Calculated properties

- amorphous In-Ga-Zn oxide (In:Ga:Zn = 1:1:2), Zn atom (bonded to 5 O at 2.05 to 2.10 Å), defect-free, quenched sample 6: LAK on r²SCAN geometries (remark: such values missed their lab check; a learned potential made the glass) QCC C_Q for Zn-67 19.3 MHz
- a-InGaZnO<sub>4</sub> (low density, 5.53 g/cc), Zn atom (neighbours O at 1.88, 1.88, 1.95 and 2.03 Å; nearest metal In at 2.96 Å; 3.88 Å from the defect) at interstitial H (charge +1; as a hydroxyl; nearest metals Zn at 2.4 Å, In at 2.6 Å, In at 2.7 Å, Ga at 2.9 Å and In at 3.4 Å): DFT (r2SCAN) (remark: such values missed their lab check; a learned potential made the glass; includes a lasting rearrangement of the glass) QCC C_Q for Zn-67 24.5 MHz, EFG tensor asymmetry 0.61